Computed values

DFT-HSE06 predicts that trigonal SrBe4CdAs4 in P-3m1, #164 has a net magnetic moment of 0.00 μB per atom.
DFT-r2SCAN gives BaCa3 in P4/mmm a net magnetic moment of 0.00 μB per atom.
DFT-r2SCAN predicts that EuB4O7 in Pmn21 (remark: the magnetic order is undecided) has a net magnetic moment of 0.58 μB per atom.
DFT-r2SCAN gives orthorhombic LuPaPt2 in Amm2, #38 a net magnetic moment of 0.00 μB per atom.
DFT-r2SCAN predicts that tetragonal Rb3Pd2H3 in I4/mmm, #139 has a net magnetic moment of 0.00 μB per atom.
DFT-PBE predicts that orthorhombic hafnium dichloride in Pnma, #62 has a net magnetic moment of 0.00 μB per atom.
DFT-r2SCAN gives monoclinic lithium tetrafluoroaurate in P21/c, #14 a net magnetic moment of 0.00 μB per atom.
r2SCAN+rVV10 predicts that cubic Sr2SeS in Fd-3m, #227 has a net magnetic moment of 0.00 μB per atom.
r2SCAN+rVV10 predicts that orthorhombic RbMoO2F3 in Imma, #74 has a net magnetic moment of 0.00 μB per atom.
DFT-r2SCAN gives Ac4Ni3O9 in I4mm a net magnetic moment of 0.00 μB per atom.
DFT-r2SCAN gives hexagonal titanium(II) sulfide in P63/mmc, #194 a net magnetic moment of 0.00 μB per atom.
DFT-r2SCAN predicts that tetragonal BaCrIr5P2 in P4/mmm, #123 has a net magnetic moment of 0.00 μB per atom.
PBE0 gives trigonal LiLuO2 in P3m1, #156 a net magnetic moment of 0.00 μB per atom.
HSEsol predicts that MgInPTe in R3m has a net magnetic moment of 0.00 μB per atom.
r2SCAN+U gives tetragonal Al2CrO4 in I41/amd, #141 a net magnetic moment of 0.00 μB per atom.
DFT-r2SCAN gives CePtGe in Amm2 (remark: the magnetic order is undecided) a net magnetic moment of 0.12 μB per atom.